DFT results

At the HSE06 on r²SCAN geometries level, an In atom (bonded to 6 O at 2.12 to 2.23 Å) in a-InGaO (In:Ga = 3:1) (defect-free, quenched sample 1) (remark: such values missed their lab check, which had only other elements; a learned potential made the glass) shows a ¹¹⁵In NQCC (C_Q) of -32 MHz.